Calculated properties

Crystal  Space group  Case  Method  Remark  Result  experiment
trigonal C6PbSi5  P3m1, #156  (10-10) biaxial strain, ε = -1.6%  GFN1-xTB (tight binding)  -  theoretical band gap 1.6 eV  -
CdI2  -  two-dimensional (2D) nanosheet, biaxial in-plane strain ε = +2%  PBEsol  -  mean electron mass 0.47 m_e  -
cubic CTa2  Fd-3m, #227  -  PBEsol  -  density 15.16 g/cm³; mean distance to the nearest neighbour 2.168 Å; lattice constant a 8.685 Å; mean distance from the Ta site to its 3 nearest neighbours 2.168 Å  CTa2 (P-3m1): density 15 g/cm³
monoclinic O8TiV2W  C2/m, #12  -  PET-OMat-S (machine-learned potential)  -  shear modulus (Hill average) 91.19 GPa; Young's modulus (Hill average) 236.9 GPa; Poisson's ratio (Hill average) 0.299; longitudinal speed of sound in a polycrystal 7.451 km/s; transverse speed of sound in a polycrystal 3.990 km/s; elastic Debye temperature 593.8 K  -
tetragonal ordered Ge0.25Si0.75O2  P-4, #81  (001)-plane biaxial strain: +1.5%, cell clamped out of plane  PBE  -  theoretical smallest direct gap 5.237 eV  -
orthorhombic Ir2O8RuW  Cmmm, #65  (010) biaxial strain, ε = +0.5%  PBE  -  volume 11 Å³/atom  -
LaScFe4  F-43m  -  PBEsol  -  volume 15 Å³/atom  -
rhombohedral NbO8PPb3  R3m, #160  using the Pb3VPO8 cell parameters  rev-vdW-DF2  -  mean distance to the nearest neighbour 1.867 Å; mean distance from the Nb site to its 4 nearest neighbours 1.831 Å  -
rhombohedral Ba2BiO6Ta  -  +1% [1-100] uniaxial strain  PBE  doubtful: the cells may differ in a second way, such as a distortion that only some of them made, so their differences needn't come from the stated change  lattice constant c 14.86 Å; density 7.817 g/cm³; mean distance to the nearest neighbour 2.190 Å; shortest distance from Bi to its first shell of neighbours 2.369 Å; longest distance from Bi to its first shell of neighbours 2.375 Å; mean transverse strain -0.406 %  -
triclinic ordered Si2.75Ge0.25N4  P1, #1  -  PBEsol  -  mean electron mass 0.62 m_e  -
hexagonal Al5W  P6322, #182  -  PBE  -  volume 15 Å³/atom  -
trigonal Mo3ReS6Se2  P3m1, #156  -  PW91  -  density of states within about 0.4 eV of the Fermi level 0.242 states/eV per atom  -